Computed values

- tetragonal P4mm KNbO<sub>3</sub>(001) slab between two TiN(001) contacts held at the same potential, 16 cation planes thick, ending in NbO2 below and KO above, rock-salt TiN strained to fit the film, started as one domain, polarized toward the top interface, polarity named as it started, at the interface that the polarization points toward: r2SCAN+rVV10 (remark: not checked against measurements; the electrode is strained by up to 6.0%; the film split into two opposed domains, so its polarization and field are only means) number of contacts per unit area between film O and electrode Ti atoms 6.3 per nm², minimum d(O–Ti) across the interface (film O, electrode Ti) 1.76 angstrom, mean interfacial bond length between film O and electrode Ti 1.76 angstrom, number of contacts per unit area between film K and electrode Ti atoms 31.7 per nm², minimum d(K–Ti) across the interface (film K, electrode Ti) 3.04 angstrom, mean interfacial bond length between film K and electrode Ti 3.44 angstrom